Computed values

* P at an interstitial site in the Σ3(111)[1-10] symmetric tilt grain boundary of bcc W, 30-site bicrystal (narrowest width 4.5 Å, GBs 14 Å apart) with one P per 0.17 nm² of GB, stretched normal to the GB plane at 0 K with the lateral cell vectors frozen: r2SCAN meta-GGA (remark: not checked against measurements) last normal stress before it first gives way 22.6 GPa
* a free-standing (0001) film of 6 cation layers cut from wurtzite (P63mc) ZnO, 2×2 cell, with 1 × (F⁻ added on the positive face and H⁺ added on the negative face) per 36 Å² cell: r²SCAN+rVV10 (remark: not checked against measurements) interlayer separation Δz between cation planes 1 and 2 (plane 1 at the positive polar surface) 2.503 Å, interlayer separation Δz between cation planes 2 and 3 (plane 1 at the positive polar surface) 2.540 Å, interlayer separation Δz between cation planes 3 and 4 (plane 1 at the positive polar surface) 2.546 Å, interlayer separation Δz between cation planes 4 and 5 (plane 1 at the positive polar surface) 2.548 Å, interlayer separation Δz between cation planes 5 and 6 (plane 1 at the positive polar surface) 2.552 Å
* wurtzite AlN, B substituting for Al complexed with Y substituting for Al, charge +1, spin 1/2, about Cs symmetry, nucleus: N with 4 Al at 1.86 to 1.89 Å, 2.92 Å from the atom with the most spin, mean of 2 alike: DD-PBE0 on HSE06 geometries isotropic ¹⁴N hfcc 3.43 MHz, ¹⁴N dipolar HFCC A<sub>dip</sub> (A∥ = A<sub>iso</sub> + 2A_dip) 2.62 MHz, ¹⁴N nuclear quadrupole coupling constant -0.22 MHz, atomic spin population (Voronoi partitioning) 0.045 electrons
* alpha-Al<sub>2</sub>O<sub>3</sub>, As substituting for Al, net magnetization 1 μB (q = +1), 0 μB (q = 0): r2SCAN meta-GGA (remark: one charge is never the lowest (negative U); such values missed their lab check) spectral width of the emission at T = 0 K (e⁻ capture, initial q = +1) 0.83 eV, emission FWHM at 0 K for hole capture in charge state 0 0.71 eV
* a 4-atom Sn cluster on monolayer WS2, lowest form found, unreacted with the surface: rev-vdW-DF2 (remark: the same calculation in r2SCAN+rVV10 missed its lab check; a cluster changed between flat and heaped in this method; the flat form isn't level) energy gain per atom on clustering of isolated adatoms (positive if clustering is favourable) 1.48 eV, energy cost of splitting off one atom as an isolated adatom 2.32 eV, E<sub>frag</sub> (2 + 2 atoms, fragments adsorbed) 2.37 eV
* amorphous In-Zn-O with In:Zn = 5:1, In atom (bonded to 6 O at 2.13 to 2.46 Å), undefected host, quenched structure no. 7: r²SCAN with semicore states (remark: such values missed their lab check, which had only other elements; a learned potential made the glass) ¹¹⁵In quadrupole coupling C_Q (eQV_zz/h) 204 MHz
* F-43m phase of BAs with Se-for-As substitution at 6.25% of the As positions (doping level 2.3×10²¹ cm⁻³), neutral dopants on a regular lattice, r2SCAN cell of the dopant-free crystal, SOC off: LAK on r²SCAN geometries (remark: not checked against measurements) host-core-aligned shift of the valence band maximum (VBM) with doping -0.148 eV, unfolded spectral weight of the valence band maximum 99 %, proportion of the VBM wavefunction residing on Se 2.7 %, ΔE<sub>C</sub> on doping (host-core aligned) -0.171 eV, unfolded weight at the conduction band edge E<sub>c</sub> 97 %, selenium character of the conduction band edge 7.6 %
* Au on Ir's site in amorphous Ir45Ta55, mean over sites: RPBE on r²SCAN geometries (remark: not checked against measurements; a learned potential made the glass; only 2 sites gave a value; sites were chosen for an easy hop of the host's atom) binding energy with an adjacent iridium vacancy, positive when binding is favorable 0.14 eV, hopping barrier to a neighbouring vacant Ir site 0.70 eV
* GaSb:Sn (F-43m, N_Sn = 2.7×10²⁰ cm⁻³, 1.56% of Ga sites), periodic impurity array (q = 0), undoped r2SCAN+rVV10 latt. params., w/o SOC: r2SCAN meta-GGA (remark: not checked against measurements) host-core-aligned shift of the valence band maximum (VBM) with doping -0.022 eV, unfolded spectral weight of the valence band maximum 100 %, proportion of the VBM wavefunction residing on Sn 0.3 %, ΔE<sub>C</sub> on doping (host-core aligned) -0.037 eV, unfolded weight at the conduction band edge E<sub>c</sub> 93 %, tin character of the conduction band edge 2.5 %
* amorphous In-Ga-Zn oxide (In:Ga:Zn = 3:1:2), O atom (bonded to 3 In and 1 Zn; 2.47 Å from the defect) at an O vacancy with one H 3.6 Å away (charge -1; as H on metal; the missing O was bonded to 3 In and 1 Ga; the metals nearest to the vacant site are Zn at 1.5 Å, Ga at 1.6 Å, In at 2.5 Å, Zn at 2.8 Å and Zn at 3.5 Å): HSE06 on r²SCAN geometries (remark: such values missed their lab check; a learned potential made the glass; it may ionize in a larger cell; metals trap two of the electrons, and in HSE06 such forms are almost never as stable as charge +1) ¹⁷O C_Q 2.22 MHz
* tetragonal ordered Ga<sub>0.5</sub>Al<sub>0.5</sub>Sb (No. 115), As substituting for Al, ordered alloy: HSE06 hybrid DFT (remark: spin-orbit coupling matters here, and is left out) (+1/0) defect level above the top of the valence band 0.60 eV, (+1/0) defect level below the bottom of the conduction band 0.49 eV
* low-cristobalite SiO<sub>2</sub>(101) (single-silanol coverage: 4.9 nm⁻²), band of the rock of CH2 bonded to two C (the lower in wavenumber of 2 such; one mode per cell) at the reacting site after the step O-H* + Ir(MeCp)(chd) → O-Ir(chd)* + MeCpH (chd = 1,3-cyclohexadiene), 1.6 nm² per periodic cell: rev-vdW-DF2 (remark: such values missed their lab check in r2SCAN+rVV10; the product may have lower forms) harmonic frequency 771 cm^-1
* reaction Al(N(CH3)2)(Me-amd)* → Al(N(CH3)2)* + Me-amd* on Al-terminated Ni2Al3(10-11), Me-amd: N,N'-dimethylacetamidinate: optB88-vdW//rev-vdW-DF2 (remark: this method puts whole depositions too far uphill) reaction energy with each species adsorbed separately -0.12 eV
* H-covered Si(001)-2×1, reaction GeH3SiH3(g) + H* → SiH3* + GeH4(g) (exchange with a surface group; the molecule's Si atom gives one of its own H atoms to the leaving group, and takes the surface's) at a surface Si atom, 2.36 nm² cell: HSE06-D3(BJ)//r²SCAN+rVV10 (remark: not checked against measurements) E<sub>ads</sub> before reaction (negative = bound) -0.53 eV, E<sub>rxn</sub> (non-interacting reactants to non-interacting products) -0.27 eV, ΔE<sub>rxn</sub> from separated reactants to products still adsorbed on the surface -0.48 eV, desorption energy of the gas-phase product 0.21 eV
* a free-standing (-101) film of 8 cation layers cut from monoclinic (P21/c) HfO2, with 5 H2O taken up on each face per 35 Å² cell: r²SCAN+rVV10 (remark: not checked against measurements) effective coordination number in cation layer 1 from the surface, averaged over both faces 6.7, effective coordination number in cation layer 2 from the surface, averaged over both faces 6.8, effective coordination number in cation layer 3 from the surface, averaged over both faces 6.7, effective coordination number in cation layer 4 from the surface, averaged over both faces 6.8
* amorphous ZnSnO3, reaction Zn-O + H2O → Zn-OH + H-O of one molecule with one Zn-O bond, at one 2.01 Å bond picked for a low transition state, with the attacked Zn bonded to 4 O, and the leaving O to 2 Sn and 1 Zn at angles of 98° and 132° to the bond: r²SCAN+rVV10 (remark: a learned potential made the glass) calculated band gap at Γ of the host cell before the molecule is added 1.22 eV, calculated zone-centre energy gap of the cell before the neighbouring molecule reacts 1.12 eV, calculated supercell bandgap at the Γ point in the transition state 1.13 eV, calculated zone-center band gap of the reacted supercell 1.12 eV
* amorphous InGaZnO_x (In/Ga/Zn molar ratio 2/3/1), Ga atom (bonded to 4 O; 3.56 Å from the defect) at an O vacancy (charge +2; the missing O was bonded to 1 In and 2 Ga; nearest metals Ga at 1.9 Å, In at 2.0 Å, Ga at 2.2 Å, In at 2.9 Å and Ga at 3.6 Å): LAK on r²SCAN geometries (remark: such values missed their lab check; a learned potential made the glass; includes a lasting rearrangement of the glass) C_Q (e²qQ/h) of ⁷¹Ga -15.4 MHz
* F_i in a supercell of m-ZrO<sub>2</sub>(010) between TiN(001) electrode slabs with an added 5.5 O per nm², N = 9.2×10¹³ cm⁻², inside the electrode at 2.4 Å from interface 1: r2SCAN meta-GGA (remark: one site in one model; the defect moves or rebonds away from this site; not checked against measurements) formation energy at the metal gate Fermi level, chemical potential from F<sub>2</sub> molecules -0.32 eV
* zinc-blende InP (No. 216), S substituting for P complexed with an In vacancy, charge 0, spin 1, about Cs symmetry, nucleus: P with 4 In at 2.56 to 2.57 Å, 4.07 Å from the atom with the most spin, mean of 2 alike: HSE06 hybrid DFT (remark: the ground state is unsure; the isotropic part lacks core polarization) ³¹P isotropic hyperfine interaction a<sub>iso</sub> 16.8 MHz, ³¹P anisotropic hyperfine coupling constant b (A∥ = a + 2b) 7.90 MHz
* Ir(111) surface with a 1/4 ML (2×2) oxygen overlayer in fcc hollow sites, C atom (bonded to H, C and 2 Co, and to Ir of the surface) of intact adsorbed dicobalt hexacarbonyl tert-butylacetylene, θ = 0.98 nm⁻²: r²SCAN ΔSCF on r²SCAN+rVV10 geometries (remark: not checked against measurements; at best metastable, as a reacted form is lower) core-level C 1s binding-energy shift (relative to C bonded to H, C and 2 Co in gaseous CCTBA, after adding the adsorbate-free surface's work function) -0.18 eV
* HfZrO4 (Pc), C on O's site next to Y on Hf's site, polar orthorhombic phase, Hf and Zr in alternate (001) planes, charge 0, spin 1/2, on the O site with 2 Hf and 2 Zr at a mean 2.19 Å, about C1 symmetry, nucleus: Zr with 7 O at 1.99 to 2.28 Å, 4.54 Å from the atom with the most spin: PBEsol on HSE06 geometries (remark: this charge is never the stable one; the isotropic part is numerically unsure by about 3 MHz; the isotropic part lacks core polarization) isotropic component of the ⁹¹Zr hyperfine tensor -5.95 MHz
* M-phase (P21/c) ZrO<sub>2</sub> (-111) film with 6 layers of metal ions and vacuum on both sides, Zn-doped in the top cation layer, 1 Zn on Zr sites and 1 oxygen vacancy per 44 Å², unpassivated: r²SCAN+rVV10 (remark: not checked against measurements; the k-mesh can miss a band edge) IP (surface near the dopants) 6.89 eV, ionization energy at the surface far from the dopants 6.81 eV, χ (dopant-side surface) 3.02 eV, electron affinity χ on the far side of the film 2.93 eV, calculated bandgap energy (counting any surface states) 3.87 eV
* bare IrO2(110), etch step *OH + *OH → *O + H2O(g) (H2O forming from OH and a neighbouring OH; once the site has reacted with 2 HCl), 1.20 nm² cell: rev-vdW-DF2//r²SCAN+rVV10 (remark: not checked against measurements; its electronic state is in doubt; the initial surface may have a lower form) reaction energy to the adsorbed products, before desorption 1.34 eV
* rhombohedral Sb<sub>2</sub>Te<sub>3</sub> (No. 166), tetradymite structure, shear system (0001)[2-1-10], all other stresses relaxed to zero: r²SCAN+rVV10 E<sub>strain</sub> at shear strain γ = 5.7% 4.4 meV per atom, E<sub>strain</sub> at shear strain γ = 6.1% 4.9 meV per atom, E<sub>strain</sub> at shear strain γ = 7% 5.9 meV per atom
* h-BN (P63/mmc), B on N's site next to B on N's site, at the measured lattice, charge -1, spin 1/2, about Cs symmetry, nucleus: B with 4 B at 1.56 to 1.82 Å, part of the defect and with the most spin, mean of 2 alike: HSE06 hybrid DFT e²qQ/h for ¹¹B -2.64 MHz, η 0.71, atomic spin population (Voronoi partitioning) 0.189 electrons, l = 0 projected spin population in the atom's PAW sphere 0.003 electrons, N<sub>p</sub>↑ − N<sub>p</sub>↓ in the atom's PAW sphere 0.096 electrons
* 3C-SiC, Mn substituting for Si, charge q = 0, 2S = 3, n<sub>def</sub> = 1×10²⁰ cm⁻³: HSE06 (partly with r²SCAN force constants) + T-matrix and Boltzmann transport (remark: the same calculation in r2SCAN missed its lab check; leaves out scattering by the defect's spin or reorientation; rough, as its electronic state depends on the k-points; rough, as a distortion around the defect is nearly unstable) phonon thermal conductivity degradation (T = 300 K) 84 %, excess thermal resistivity at room temperature 9.9 m K/kW
* hydroxylated (-111) surface of monoclinic ZrO<sub>2</sub> with 4.5 bridging OH groups per nm², surface Zr atom (bonded to 6 O, and to N of the adsorbate; 1.3 Å below the adsorbate-free surface's top heavy atom) beside the adsorbed product of the step O-H* + O-Hf(NMe2)3* → (O)2Hf(NMe2)2* + HNMe2 (earlier: Hf(NMe2)4 binds at O-H and loses NMe2 as HNMe2), θ = 0.75 nm⁻²: r²SCAN+rVV10 (remark: the product may have lower forms) shortest Zr–O bond 2.10 Å, maximum Zr–O bond length 2.21 Å, distance from surface Zr to the bonded N atom of the adsorbate 2.40 Å
* amorphous InGaZnO_x (In/Ga/Zn molar ratio 1/4/1), In atom (neighbours O at 2.07, 2.16, 2.18, 2.21 and 2.32 Å; H at 1.85 Å; nearest metal Ga at 3.02 Å; 1.85 Å from the defect) at interstitial H (charge -1; as H on metal; nearest metals In at 1.9 Å, Ga at 1.9 Å, Zn at 2.6 Å, Ga at 2.8 Å and Zn at 3.1 Å): r²SCAN ΔSCF (remark: not checked against measurements; a learned potential made the glass; usually not the lowest form at this charge; includes a lasting rearrangement of the glass; without the cell's charged background, about 0.2 eV higher per unit of positive charge) ΔE<sub>B</sub>(In 3d) with respect to the pristine-film In average 0.12 eV
* cubic GaP (No. 216), Ga vacancy at the P core of the Lomer edge dislocation, Burgers vector 1/2⟨110⟩, line along ⟨110⟩, glide plane (001), core structure: 5/7 ring, one defect per 15.4 Å of line: r2SCAN meta-GGA (remark: not checked against measurements; the crystal between the cell's cores is strongly sheared) +3/+1 charge-state transition energy in the bulk crystal, away from the dislocation, referenced to the bulk valence band edge 0.11 eV, +1/-2 charge-state transition energy in the bulk crystal, away from the dislocation, referenced to the bulk valence band edge 0.65 eV, -2/-3 charge-state transition energy in the bulk crystal, away from the dislocation, referenced to the bulk valence band edge 0.90 eV
* amorphous Ga-Zn-O with Ga:Zn = 1:5, O atom (neighbours Zn at 1.82 Å (which has 3 O), Zn at 1.94 Å (4 O), Zn at 1.94 Å (4 O); 3.07 Å from the defect) at an O vacancy with one H 2.4 Å away (charge 0; as H on metal; the missing O was bonded to 1 Ga and 3 Zn; the metals nearest to the vacant site are Ga at 1.7 Å, Zn at 2.1 Å, Zn at 2.1 Å, Zn at 2.5 Å and Ga at 3.2 Å): LAK on r²SCAN geometries (remark: a learned potential made the glass; this form is never the stable one in HSE06) site-projected s spin magnetisation (PAW sphere) 0.004 electrons, n<sub>p</sub>↑ − n<sub>p</sub>↓ within the atomic PAW sphere 0.054 electrons
* otherwise clean GaAs(001)-β2(2×4) surface, reaction C2H5* + H* → C2H6(g) (recombinative desorption) at a threefold atom at the trench's edge and the dimer atom that it bears (Ga-C2H5 and As-H), in-plane supercell area 2.55 nm²: transition-state theory on r²SCAN+rVV10 (remark: this method missed its lab check on barriers; a higher saddle may lie on the way; the surface rearranged as it relaxed) log10(k/s⁻¹) at 400 °C 0.9, log10(k/s⁻¹) at 550 °C 3.2, log10(k/s⁻¹) at 700 °C 4.7
* gas-phase formation of WOI<sub>4</sub> and HCl from WOClI<sub>3</sub> and HI by protonolysis: r²SCAN-D4//ωB97X-D3(BJ) (remark: the same calculation in ωB97M-V missed its lab check on activation energies) Δ‡H at 298 K (singlet PES, referenced to separated reactants) 36.8 kJ mol⁻¹